1. bare Cu(111), surface Cu atom (bonded to 9 Cu, and to Al of the adsorbate; level with the adsorbate-free surface's top heavy atom; one of 3 alike) beside reacted Al2Cl6 (split into Al2Cl5 (on Cu) and Cl (on Cu)), coverage 1.14 per nm²: RPBE ΔSCF on r2SCAN+rVV10 geometries (remark: its lab check passed, but had no case like this; other products may be lower) core-level Cu 2p3/2 binding energy (from the Fermi level, calibrated to one measured line) 932.82 eV, core-level Cu 2p3/2 binding-energy shift (relative to the substrate's own line) 0.01 eV